Simulation summary

| compound | space group | theory | result |
|---|---|---|---|
| Ir5 Y2 Zn5 | #47 | r2SCAN | unscreened plasma energy of free electrons 4.41 eV; least unscreened plasma energy over polarisations 2.81 eV; lowest plasmon 14.66 eV; plasmonic quality −ε1/ε2 at 633 nm 0.41; sunlight absorbed by an opaque piece 36 %; daylight through a 10 nm film 26 % |
| Rh3Te4 | C2/m | r2SCAN | unscreened plasma energy of free electrons 3.60 eV; least unscreened plasma energy over polarisations 3.05 eV; lowest plasmon 20.06 eV; plasmonic quality −ε1/ε2 at 633 nm 0.11; sunlight absorbed by an opaque piece 45 %; daylight through a 10 nm film 29 % |
| Zr5Ge3P | P63/mcm | r2SCAN | unscreened plasma energy of free electrons 3.04 eV; least unscreened plasma energy over polarisations 2.60 eV; lowest plasmon 18.02 eV; sunlight absorbed by an opaque piece 48 %; daylight through a 10 nm film 22 %; width of hyperbolic range 0.00 eV |
| Y2ScPdO | P4/mmm | r2SCAN | unscreened plasma energy of free electrons 3.65 eV; least unscreened plasma energy over polarisations 3.00 eV; lowest plasmon 9.53 eV; sunlight absorbed by an opaque piece 50 %; daylight through a 10 nm film 30 %; width of hyperbolic range 0.00 eV |
| Mo4 V1 | #12 | r2SCAN | unscreened plasma energy of free electrons 7.32 eV; least unscreened plasma energy over polarisations 7.03 eV; lowest plasmon 11.16 eV; plasmonic quality −ε1/ε2 at 633 nm 0.01; sunlight absorbed by an opaque piece 34 %; daylight through a 10 nm film 14 % |
| Zr5Sn3Sb | P63/mcm | r2SCAN | unscreened plasma energy of free electrons 2.74 eV; least unscreened plasma energy over polarisations 2.06 eV; lowest plasmon 16.30 eV; sunlight absorbed by an opaque piece 48 %; daylight through a 10 nm film 30 %; width of hyperbolic range 0.00 eV |
| As1 Te1 Ti1 | #71 | r2SCAN | unscreened plasma energy of free electrons 1.59 eV; least unscreened plasma energy over polarisations 1.18 eV; lowest plasmon 19.31 eV; sunlight absorbed by an opaque piece 47 %; daylight through a 10 nm film 22 %; width of hyperbolic range 0.00 eV |
| LaNi2Zn4 | P42/mnm | r2SCAN | unscreened plasma energy of free electrons 4.41 eV; least unscreened plasma energy over polarisations 3.89 eV; lowest plasmon 12.84 eV; plasmonic quality −ε1/ε2 at 633 nm 0.20; sunlight absorbed by an opaque piece 38 %; daylight through a 10 nm film 22 % |
| Cu1 Ir2 Ti3 | #65 | r2SCAN | unscreened plasma energy of free electrons 3.43 eV; least unscreened plasma energy over polarisations 2.93 eV; lowest plasmon 14.49 eV; sunlight absorbed by an opaque piece 44 %; daylight through a 10 nm film 26 %; width of hyperbolic range 0.00 eV |
| As6 Ca3 Hf2 Y1 | #12 | r2SCAN | unscreened plasma energy of free electrons 2.64 eV; least unscreened plasma energy over polarisations 2.10 eV; lowest plasmon 16.25 eV; sunlight absorbed by an opaque piece 61 %; daylight through a 10 nm film 37 %; width of hyperbolic range 0.00 eV |
| Pt1 Sc1 Zn3 | #11 | r2SCAN | unscreened plasma energy of free electrons 3.21 eV; least unscreened plasma energy over polarisations 2.58 eV; lowest plasmon 12.98 eV; plasmonic quality −ε1/ε2 at 633 nm 0.32; sunlight absorbed by an opaque piece 40 %; daylight through a 10 nm film 22 % |
| In2 Ni2 Sc1 | #129 | r2SCAN | unscreened plasma energy of free electrons 3.92 eV; least unscreened plasma energy over polarisations 2.12 eV; lowest plasmon 12.65 eV; plasmonic quality −ε1/ε2 at 633 nm 0.12; sunlight absorbed by an opaque piece 39 %; daylight through a 10 nm film 26 % |